Computed values

formula; symmetry; case; theory; remark; result
amorphous Ga-Zn oxide (Ga:Zn = 5:1); -; "O atom (bonded to 2 Ga and 1 Zn; 3.76 Å from the defect) at an O vacancy holding one H (charge -1; as H on metal; the missing O was bonded to 3 Ga; nearest metals Ga at 1.5 Å, Ga at 1.7 Å, Ga at 1.9 Å, Ga at 3.3 Å and Ga at 3.5 Å)"; LAK on r2SCAN geometries; "such values missed their lab check; a learned potential made the glass; metals trap two of the electrons, and in HSE06 such forms are almost never as stable as charge +1"; quadrupole coupling C_Q of ¹⁷O 4.83 MHz
gas-phase reaction ZnCl(dmp) → ZnCl + dmp; -; dmp: 3-dimethylaminopropyl; PBE0-D3(BJ); not checked against measurements; "bond dissociation enthalpy at 298 K 334.1 kJ/mol; reaction entropy at 298 K and 1 bar 190 J/(mol K)"
amorphous InGaZnO4 generated with a cooling rate of 3 K/ps; -; "O atom (bonded to 2 In and 1 Ga; 3.75 Å from the defect) at an O vacancy holding two H (charge +2; as one H on metal and a hydroxyl; the missing O was bonded to 2 In, 1 Ga and 1 Zn; nearest metals Ga at 1.9 Å, Zn at 2.1 Å, In at 2.3 Å, In at 2.5 Å and Zn at 3.3 Å)"; r2SCAN; "such values missed their lab check; a learned potential made the glass"; "quadrupole coupling C_Q of ¹⁷O 5.27 MHz; field-gradient asymmetry η 0.27"
otherwise H-passivated Si(001)-2×1 surface; -; reaction CH3* + H* → CH4(g) (recombinative desorption) at neighbouring atoms of two dimers in one row (Si-CH3 and Ge-H), 2.36 nm² cell; transition-state theory on r2SCAN+rVV10; "this method missed its lab check on barriers; a state with two lone dangling bonds may have a lower, spin-polarized form"; "log10 of the rate constant of crossing the barrier in s⁻¹ (400 °C) -6.9; log10 of the rate constant of crossing the barrier in s⁻¹ (600 °C) -2.3; log10 of the rate constant of crossing the barrier in s⁻¹ (800 °C) 0.6; log10 of the rate constant of crossing the barrier in s⁻¹ (1000 °C) 2.6"
amorphous In-Ga-Zn-O (In:Ga:Zn = 2:1:1); -; "O atom (bonded to 2 In and 2 Zn; 3.90 Å from the defect) at an O vacancy holding two H (charge +2; as one H on metal and a hydroxyl; the missing O was bonded to 2 In and 2 Zn; nearest metals Zn at 1.9 Å, In at 2.2 Å, In at 2.2 Å, Zn at 2.6 Å and Zn at 3.5 Å)"; r2SCAN; "such values missed their lab check; a learned potential made the glass"; "quadrupole coupling C_Q of ¹⁷O 1.69 MHz; field-gradient asymmetry η 0.55"
amorphous In-Ga-Zn oxide (In:Ga:Zn = 3:2:1); -; "O atom (bonded to 2 In and 1 Ga; 3.18 Å from the defect) at an O vacancy (charge +2; the missing O was bonded to 2 In and 1 Ga; nearest metals In at 2.2 Å, Ga at 2.3 Å, In at 2.6 Å, In at 3.0 Å and Ga at 3.4 Å)"; LAK on r2SCAN geometries; "such values missed their lab check; a learned potential made the glass"; quadrupole coupling C_Q of ¹⁷O 3.89 MHz
a-SiO2 (4.1 OH/nm²); -; "Si2Cl6 adsorbed on a full inhibitor layer of (dimethylamino)trimethylsilane (bound by SiMe3(NMe2) + H* → SiC3H9* + C2H7N; 2.8 per nm²), less one molecule per cell,, 1.45 nm² cell"; optB88-vdW//r2SCAN+rVV10; "not checked against measurements; one patch of a glass that a learned potential made; the slab has a lower form"; molecular adsorption energy (negative if bound) -0.81 eV
Mo3Al; Pm-3n; interstitial H, another low site, H next to 3 Mo and 1 Al, 1.70 Å from the nearest ideal Mo site; r2SCAN; rough, from a coarse k-mesh; relaxation volume 3.2 Å³